Calculated properties

| Crystal | Symmetry | System | Theory | Result |
|---|---|---|---|---|
| tetragonal ZnSbAsO | P4/nmm | P = 3 GPa | r2SCAN | mean atomic volume 16.5 A^3/atom |
| hexagonal VMo2C3 | P-6m2 | with the lattice vectors of TaMo2C3 | PBE | net spin moment 0.10 μB/atom |